DFT results

1. a-Al₂O₃/a-SiO₂ interface with a nearby oxygen vacancy, site in the amorphous SiO₂ film, 1.4 Å off interface 2, bonds to 1 aluminum and 1 silicon: HISS (remark: one site in one model; not converged with the cell's size; the same calculation in HSE06 missed its lab check) transition level above valence band of amorphous Al2O3 (+2/0) 3.72 eV